First-principles data

Compound & Case & Functional & Remark & Result \\
\hline
a 6-atom Ag cluster on bare TiN(111), ending in Ti & lowest form found, unreacted with the surface & RPBE & the same calculation in r2SCAN+rVV10 missed its lab check; a larger cell may hold a lower, longer shape; the slab's magnetism may be an artefact & energy per atom relative to the bulk metal -0.50 eV; binding energy per atom against free atoms (positive if bound) 2.52 eV; energy to split into adsorbed clusters of 4 and 2 atoms 0.01 eV; energy to split into adsorbed clusters of 3 and 3 atoms 0.00 eV \\
a 5-atom Mo cluster on α-cristobalite SiO2(101) with 4.9 Si-CH3 per nm² & lowest form found, unreacted with the surface & DFT-PBEsol & the same calculation in r2SCAN+rVV10 missed its lab check & energy per atom relative to the bulk metal 3.38 eV; binding energy per atom against free atoms (positive if bound) 3.74 eV \\
4-atom tungsten cluster supported on monolayer PtSe$_{2}$ in the 1T phase & best structure from the search, no reaction with the substrate & rev-vdW-DF2 & the same calculation in r2SCAN+rVV10 missed its lab check; rests on an intact structure that is metastable against reacting with the surface & energy per atom relative to the bulk metal 3.36 eV; binding energy per atom against free atoms (positive if bound) 5.37 eV; energy to split into adsorbed clusters of 2 and 2 atoms 5.33 eV \\
a 6-atom Au cluster on bare Si(100), with buckled dimers (p(2×2)) & lowest form found, unreacted with the surface & DFT-PBEsol & the same calculation in r2SCAN+rVV10 missed its lab check; a larger cell may hold a lower, longer shape; rests on an intact structure that is metastable against reacting with the surface & energy per atom relative to the bulk metal -0.05 eV; binding energy per atom against free atoms (positive if bound) 3.79 eV; energy to split into adsorbed clusters of 4 and 2 atoms 0.65 eV; energy to split into adsorbed clusters of 3 and 3 atoms 1.10 eV \\
4-atom rhodium cluster supported on β-Si$_{3}$N$_{4}$(10$\bar{1}$0) bearing 4.5 NH$_{2}$ and 4.5 NH per square nanometre & best structure from the search, no reaction with the substrate & r²SCAN+rVV10 & this method missed its lab check; may include a change of the surface itself; an atom lies within the surface & energy per atom relative to the bulk metal 2.50 eV; binding energy per atom against free atoms (positive if bound) 3.29 eV; energy to split into adsorbed clusters of 2 and 2 atoms 3.55 eV \\
4-atom Pd cluster on bare β-Mo$_{2}$N(001) & best structure from the search, no reaction with the substrate & r²SCAN+rVV10 & this method missed its lab check; the slab's magnetism may be an artefact; this method wrongly makes the bulk metal magnetic & energy per atom relative to the bulk metal 0.08 eV \\
cluster of 5 Pd atoms on Ru(0001) precovered with 0.25 ML of O at hcp sites in a (2×2) pattern & best structure from the search, no reaction with the substrate & r²SCAN+rVV10 & this method missed its lab check; a larger cell may hold a lower, longer shape; rests on an intact structure that is metastable against reacting with the surface; the slab's magnetism may be an artefact; this method wrongly makes the bulk metal magnetic & energy per atom relative to the bulk metal 0.52 eV \\
Co5 cluster adsorbed on the bare theta-TaN(0001) surface with Ta termination & best structure from the search, no reaction with the substrate & r²SCAN+rVV10 & this method missed its lab check; the program warned about an electronic state; the slab's magnetism may be an artefact; the reference is hcp Co, though this method puts fcc lower & energy per atom relative to the bulk metal 0.03 eV \\